Calculated properties

1. tetragonal Ti2AuAl in P4/mmm, #123: r2SCAN Drude plasma frequency 4.75 eV, v_F,rms 5.25 ×10⁵ m/s, ρλ 12.4 ×10⁻¹⁶ Ω m², lowest Drude plasma frequency 3.79 eV, maximum plasma energy ħω_p 5.17 eV, ρλ product along the best axis 10.9 ×10⁻¹⁶ Ω m²
2. monoclinic BaCa4Rh in C2/c, #15: r2SCAN Drude plasma frequency 2.02 eV, v_F,rms 3.05 ×10⁵ m/s, ρλ 39.5 ×10⁻¹⁶ Ω m², lowest Drude plasma frequency 1.77 eV, maximum plasma energy ħω_p 2.40 eV, ρλ product along the best axis 28.8 ×10⁻¹⁶ Ω m²
3. Y5TiN6 in C2/m: r2SCAN Drude plasma frequency 3.46 eV, v_F,rms 6.39 ×10⁵ m/s, ρλ 26.6 ×10⁻¹⁶ Ω m², lowest Drude plasma frequency 3.24 eV, maximum plasma energy ħω_p 3.81 eV, ρλ product along the best axis 22.4 ×10⁻¹⁶ Ω m²
4. orthorhombic Sr3Zn4 in Cmcm, #63: r2SCAN Drude plasma frequency 2.89 eV, v_F,rms 3.54 ×10⁵ m/s, ρλ 24.2 ×10⁻¹⁶ Ω m², lowest Drude plasma frequency 1.57 eV, maximum plasma energy ħω_p 3.60 eV, ρλ product along the best axis 15.6 ×10⁻¹⁶ Ω m²
5. orthorhombic YbCoC2 in Amm2, #38: r2SCAN Drude plasma frequency 1.65 eV, v_F,rms 1.67 ×10⁵ m/s, ρλ 37.4 ×10⁻¹⁶ Ω m², lowest Drude plasma frequency 1.35 eV, maximum plasma energy ħω_p 1.83 eV, ρλ product along the best axis 30.3 ×10⁻¹⁶ Ω m²
6. orthorhombic LaCrB4 in Pbam, #55: r2SCAN Drude plasma frequency 0.75 eV, v_F,rms 2.18 ×10⁵ m/s, ρλ 197 ×10⁻¹⁶ Ω m², lowest Drude plasma frequency 0.62 eV, maximum plasma energy ħω_p 0.83 eV, ρλ product along the best axis 169 ×10⁻¹⁶ Ω m²
7. orthorhombic Ti12Al3Sb in Pmmm, #47: r2SCAN Drude plasma frequency 2.37 eV, v_F,rms 1.96 ×10⁵ m/s, ρλ 19.3 ×10⁻¹⁶ Ω m², lowest Drude plasma frequency 2.31 eV, maximum plasma energy ħω_p 2.40 eV, ρλ product along the best axis 18.7 ×10⁻¹⁶ Ω m²
8. D019 NbCo3: r2SCAN Drude plasma frequency 2.66 eV, v_F,rms 2.39 ×10⁵ m/s, ρλ 19.6 ×10⁻¹⁶ Ω m², lowest Drude plasma frequency 2.57 eV, maximum plasma energy ħω_p 2.82 eV, ρλ product along the best axis 15.9 ×10⁻¹⁶ Ω m²
9. orthorhombic V2FeB2 in Immm, #71: r2SCAN Drude plasma frequency 3.96 eV, v_F,rms 3.64 ×10⁵ m/s, ρλ 11.9 ×10⁻¹⁶ Ω m², lowest Drude plasma frequency 3.79 eV, maximum plasma energy ħω_p 4.17 eV, ρλ product along the best axis 10.8 ×10⁻¹⁶ Ω m²
10. hexagonal CuGa in P6/mmm, #191: r2SCAN Drude plasma frequency 6.73 eV, v_F,rms 9.16 ×10⁵ m/s, ρλ 10.4 ×10⁻¹⁶ Ω m², lowest Drude plasma frequency 6.32 eV, maximum plasma energy ħω_p 7.48 eV, ρλ product along the best axis 9.07 ×10⁻¹⁶ Ω m²
11. monoclinic Ti4InSn in C2/m, #12: r2SCAN Drude plasma frequency 3.31 eV, v_F,rms 3.43 ×10⁵ m/s, ρλ 16.7 ×10⁻¹⁶ Ω m², lowest Drude plasma frequency 1.77 eV, maximum plasma energy ħω_p 4.81 eV, ρλ product along the best axis 8.82 ×10⁻¹⁶ Ω m²
12. orthorhombic BaMgZn2Ga in Imm2, #44: r2SCAN Drude plasma frequency 4.43 eV, v_F,rms 5.72 ×10⁵ m/s, ρλ 16.1 ×10⁻¹⁶ Ω m², lowest Drude plasma frequency 4.05 eV, maximum plasma energy ħω_p 4.96 eV, ρλ product along the best axis 15.6 ×10⁻¹⁶ Ω m²
13. rhombohedral MgIn3Ga3 in R-3, #148: r2SCAN Drude plasma frequency 7.31 eV, v_F,rms 10.8 ×10⁵ m/s, ρλ 10.6 ×10⁻¹⁶ Ω m², lowest Drude plasma frequency 6.50 eV, maximum plasma energy ħω_p 7.68 eV, ρλ product along the best axis 9.88 ×10⁻¹⁶ Ω m²
14. tetragonal Ag15ZnIn4 in P4/mmm, #123: r2SCAN Drude plasma frequency 7.63 eV, v_F,rms 11.8 ×10⁵ m/s, ρλ 10.5 ×10⁻¹⁶ Ω m², lowest Drude plasma frequency 7.17 eV, maximum plasma energy ħω_p 7.84 eV, ρλ product along the best axis 9.90 ×10⁻¹⁶ Ω m²
15. NiCoS4 in P2/m: r²SCAN+rVV10 Drude plasma frequency 3.51 eV, v_F,rms 5.28 ×10⁵ m/s, ρλ 22.3 ×10⁻¹⁶ Ω m², lowest Drude plasma frequency 2.75 eV, maximum plasma energy ħω_p 3.90 eV, ρλ product along the best axis 18.6 ×10⁻¹⁶ Ω m²
16. cubic NiCr2S4 in Fd-3m, #227: r2SCAN Drude plasma frequency 2.08 eV, v_F,rms 2.09 ×10⁵ m/s, ρλ 26.8 ×10⁻¹⁶ Ω m², transport spin polarisation 96 %